Calculated properties

| Formula | System | Functional | Remark | C_Q(¹⁷O) [MHz] |
|---|---|---|---|---|
| a-InGaZnO4 obtained at a quenching rate of 3 K ps⁻¹ | O atom (bonded to 1 In and 2 Ga; 1.71 Å from the defect) at interstitial H (charge +1; as a hydroxyl; nearest metals Zn at 2.4 Å, Zn at 2.4 Å, In at 2.5 Å, Ga at 2.6 Å and Ga at 2.9 Å) | LAK on r2SCAN geometries | such values missed their lab check; a learned potential made the glass; includes a lasting rearrangement of the glass | 4.00 |